{"formula": "LiSbO3", "sg": "R-3", "xc": "DFT (PBE)", "ρ_calc [g/cc]": 4.92, "decomposition energy (negative if stable) [meV atom⁻¹]": 18, "crystal binding energy relative to isolated atoms [eV per atom]": 4.37}
{"formula": "Co4Pt", "sg": "P-3m1", "xc": "r2SCAN meta-GGA", "ρ_calc [g/cc]": 12.03, "decomposition energy (negative if stable) [meV atom⁻¹]": 142, "crystal binding energy relative to isolated atoms [eV per atom]": 4.87, "DOS at EF [per eV per atom]": 0.60}
{"formula": "NaNbN2", "sg": "R-3m", "xc": "r2SCAN meta-GGA", "ρ_calc [g/cc]": 5.02, "crystal binding energy relative to isolated atoms [eV per atom]": 5.26}
{"formula": "BaAlO(BO3)", "sg": "P212121", "xc": "r2SCAN meta-GGA", "ρ_calc [g/cc]": 3.86, "decomposition energy (negative if stable) [meV atom⁻¹]": 20, "crystal binding energy relative to isolated atoms [eV per atom]": 6.41}
{"formula": "Zr4RuB2As", "sg": "I4/mcm", "xc": "r2SCAN meta-GGA", "ρ_calc [g/cc]": 7.37, "crystal binding energy relative to isolated atoms [eV per atom]": 6.41, "DOS at EF [per eV per atom]": 0.681}
{"formula": "LiZnScN2", "sg": "P3m1", "xc": "r²SCAN+rVV10", "ρ_calc [g/cc]": 4.77, "decomposition energy (negative if stable) [meV atom⁻¹]": 53, "crystal binding energy relative to isolated atoms [eV per atom]": 4.52}
{"formula": "YRh2Si2", "sg": "I4/mmm", "xc": "DFT (PBE)", "ρ_calc [g/cc]": 7.08, "decomposition energy (negative if stable) [meV atom⁻¹]": -91, "crystal binding energy relative to isolated atoms [eV per atom]": 6.08, "DOS at EF [per eV per atom]": 0.48}
{"formula": "AuMo3SeI5", "sg": "P-1", "case": "ISPIN = 1", "xc": "r2SCAN meta-GGA", "ρ_calc [g/cc]": 5.37, "crystal binding energy relative to isolated atoms [eV per atom]": 3.34}
{"formula": "K3Fe2Si2O8", "sg": "P-4", "xc": "DFT (PBE)", "ρ_calc [g/cc]": 2.84, "decomposition energy (negative if stable) [meV atom⁻¹]": 36, "crystal binding energy relative to isolated atoms [eV per atom]": 5.13, "DOS at EF [per eV per atom]": 0.68}
{"formula": "Mg2Ti2NbN5", "sg": "Pnma", "xc": "r2SCAN meta-GGA", "ρ_calc [g/cc]": 5.17, "decomposition energy (negative if stable) [meV atom⁻¹]": -12, "crystal binding energy relative to isolated atoms [eV per atom]": 5.89}
{"formula": "MnTiO4", "sg": "Pmmm", "xc": "r²SCAN+U", "ρ_calc [g/cc]": 4.67}
{"formula": "RaBa2Sb2", "sg": "Pnma", "xc": "r²SCAN+rVV10", "ρ_calc [g/cc]": 5.52, "decomposition energy (negative if stable) [meV atom⁻¹]": 13, "crystal binding energy relative to isolated atoms [eV per atom]": 3.58}